First-principles data

Within r²SCAN+rVV10, tetragonal (P4mm) PbTiO3(001) sandwiched between RuO2-terminated SrRuO3(001) electrodes under short-circuit conditions (17 cation planes with PbO outermost, ε_biaxial = -1%, SrRuO3 (Pm-3m perovskite) strained to the film's in-plane cell, sharp-interface monodomain model, planes indexed across the film from the tail to the head of P) (remark: not checked against measurements) is found to have an out-of-plane polar cation-anion offset in cation plane 13 of 0.38 Å, an out-of-plane polar cation-anion offset in cation plane 14 of 0.31 Å, an out-of-plane polar cation-anion offset in cation plane 15 of 0.38 Å, an out-of-plane polar cation-anion offset in cation plane 16 of 0.30 Å and an out-of-plane polar cation-anion offset in cation plane 17 of 0.37 Å.